With r2SCAN, we obtain for orthorhombic LaWB4 in Pbam a ⟨q_Bader⟩(La) of 1.56 e, a ⟨q_Bader⟩(W) of 0.83 e and a ⟨q_Bader⟩(B) of -0.60 e.
With r2SCAN+rVV10, we obtain for hexagonal CmBr2 in P63/mmc a Bader partial charge averaged over Cm sites of 1.36 e and a ⟨q_Bader⟩(Br) of -0.68 e.
With r2SCAN, we obtain for tetragonal Na3Hg2 in P42/mnm a ⟨q_Bader⟩(Na) of 0.75 e and a ⟨q_Bader⟩(Hg) of -1.12 e.
With r2SCAN, we obtain for monoclinic K3VO3S in P21/m a ⟨q_Bader⟩(K) of 0.85 e, a ⟨q_Bader⟩(V) of 2.09 e, a ⟨q_Bader⟩(O) of -1.13 e and a ⟨q_Bader⟩(S) of -1.23 e.
With r2SCAN, we obtain for monoclinic Ca2PdGa3 in Cm a ⟨q_Bader⟩(Ca) of 1.37 e, a ⟨q_Bader⟩(Pd) of -1.19 e and a ⟨q_Bader⟩(Ga) of -0.52 e.
Calculations on triclinic C18H20Au2N8 in P-1 with r2SCAN+rVV10 yield a ⟨q_Bader⟩(Au) of 0.30 e, a ⟨q_Bader⟩(C) of 0.41 e, a ⟨q_Bader⟩(N) of -1.37 e and a ⟨q_Bader⟩(H) of 0.15 e.
Calculations on tetragonal MgNiSi in I4/mmm with r2SCAN yield a ⟨q_Bader⟩(Mg) of 1.60 e, a ⟨q_Bader⟩(Ni) of -0.73 e and a ⟨q_Bader⟩(Si) of -0.87 e.
Calculations on cubic La4O in Pm-3m with r2SCAN+rVV10 yield a ⟨q_Bader⟩(La) of 0.36 e and a ⟨q_Bader⟩(O) of -1.46 e.
Calculations on triclinic Sr8In3 in P-1 with r2SCAN yield a ⟨q_Bader⟩(Sr) of 1.12 e and a ⟨q_Bader⟩(In) of -2.98 e.
With r2SCAN, we obtain for Ni2Si in Cmcm a ⟨q_Bader⟩(Ni) of -0.22 e and a ⟨q_Bader⟩(Si) of 0.45 e.
Calculations on tetragonal Y3Cu4B4C3 in I4/mmm with r2SCAN yield a ⟨q_Bader⟩(Y) of 1.88 e, a ⟨q_Bader⟩(Cu) of 0.00 e, a ⟨q_Bader⟩(B) of 0.44 e and a ⟨q_Bader⟩(C) of -2.45 e.
With r2SCAN+rVV10, we obtain for TlAgSbBr6 in P-31c a ⟨q_Bader⟩(Tl) of 0.82 e, a ⟨q_Bader⟩(Ag) of 0.58 e, a ⟨q_Bader⟩(Sb) of 1.46 e and a ⟨q_Bader⟩(Br) of -0.48 e.
Calculations on CoVTe4 in P2/m with r2SCAN+rVV10 yield a ⟨q_Bader⟩(Co) of 0.17 e, a ⟨q_Bader⟩(V) of 1.10 e and a ⟨q_Bader⟩(Te) of -0.32 e.
With r2SCAN, we obtain for cubic TiPtCuIn in F-43m a ⟨q_Bader⟩(Ti) of 1.48 e, a ⟨q_Bader⟩(Pt) of -1.64 e, a ⟨q_Bader⟩(Cu) of -0.27 e and a ⟨q_Bader⟩(In) of 0.44 e.
Calculations on orthorhombic Cs2RbAgCl5 in Cmc21 with r2SCAN+rVV10 yield a ⟨q_Bader⟩(Cs) of 0.86 e, a ⟨q_Bader⟩(Rb) of 0.87 e, a ⟨q_Bader⟩(Ag) of 0.83 e and a ⟨q_Bader⟩(Cl) of -0.68 e.
Calculations on monoclinic CuV2Se4 in Pm with r2SCAN yield a ⟨q_Bader⟩(Cu) of 0.45 e, a ⟨q_Bader⟩(V) of 1.39 e and a ⟨q_Bader⟩(Se) of -0.81 e.
With r2SCAN, we obtain for trigonal CsCu3O2 in P-3m1 a ⟨q_Bader⟩(Cs) of 0.84 e, a ⟨q_Bader⟩(Cu) of 0.47 e and a ⟨q_Bader⟩(O) of -1.12 e.
With r2SCAN, we obtain for Mg5Zn4 in P63/mcm a ⟨q_Bader⟩(Mg) of 1.49 e and a ⟨q_Bader⟩(Zn) of -1.86 e.
Calculations on Zr2Zn3 in Cmcm with r2SCAN yield a ⟨q_Bader⟩(Zr) of 1.22 e and a ⟨q_Bader⟩(Zn) of -0.81 e.
With r2SCAN, we obtain for tetragonal Al2AsS4 in P4/nnc a ⟨q_Bader⟩(Al) of 2.34 e, a ⟨q_Bader⟩(As) of 0.69 e and a ⟨q_Bader⟩(S) of -1.34 e.
With r2SCAN+rVV10, we obtain for triclinic C6H4O2N2 in P-1 a ⟨q_Bader⟩(C) of 0.16 e, a ⟨q_Bader⟩(H) of 0.10 e, a ⟨q_Bader⟩(O) of -0.42 e and a ⟨q_Bader⟩(N) of -0.27 e.
With r2SCAN, we obtain for CsCl-type GdAl a ⟨q_Bader⟩(Gd) of 1.12 e and a ⟨q_Bader⟩(Al) of -1.12 e.
Calculations on orthorhombic Y5ScRu6 in Immm with r2SCAN yield a ⟨q_Bader⟩(Y) of 1.49 e, a ⟨q_Bader⟩(Sc) of 1.51 e and a ⟨q_Bader⟩(Ru) of -1.49 e.
With r2SCAN, we obtain for Hf2Zn2In in P4/mbm a ⟨q_Bader⟩(Hf) of 1.28 e, a ⟨q_Bader⟩(Zn) of -1.06 e and a ⟨q_Bader⟩(In) of -0.43 e.